DFT results

r²SCAN+rVV10 run on Al₀.₅₃B₀.₂₈Na₀.₁₄Ge₀.₀₅O₁.₃₈₅ glass (remark: a learned potential made the glass) finished: mass density = 2.759 g/cm³, E = 83.4 GPa, average coordination number of the cations = 4.23, average bond distance = 1.836 Å, energy of formation = -2.84 eV per atom
r²SCAN+rVV10 run on amorphous Al58Hf25Sr11Zr6 oxynitride with 43% N (remark: a learned potential made the glass) finished: mass density = 5.361 g/cm³, E = 142 GPa, average coordination number of the cations = 4.90, average bond distance = 2.065 Å, energy of formation = -2.50 eV per atom
r²SCAN+rVV10 run on (PbO)0.387(La2O3)0.075(TeO2)0.538 glass (remark: a learned potential made the glass) finished: mass density = 6.583 g/cm³, E = 35.2 GPa, average coordination number of the cations = 4.77, average bond distance = 2.290 Å, energy of formation = -1.57 eV per atom
r²SCAN+rVV10 run on Nb2O5–Ta2O5 glass (51 mol% Nb2O5, 49 mol% Ta2O5) (remark: a learned potential made the glass) finished: mass density = 5.735 g/cm³, E = 81.6 GPa, average coordination number of the cations = 5.65, average bond distance = 1.959 Å, energy of formation = -2.92 eV per atom